Crystal	Space group	Case	Method	Result
Cd1 Ga2 O4	#111	-	DFT-r2SCAN	bulk modulus 101 GPa
Mg1 Pb1 S2	#156	-	optB86b-vdW	electron effective mass 0.50 m_e
Ba1 O5 Pb1 Zr1	#15	(100) plane strained biaxially by -0.5%	DFT-PBEsol	calculated smallest direct gap 1.150 eV
C26H12F2N2O4	#14	at p = 1 GPa	rVV10	calculated smallest direct gap 1.396 eV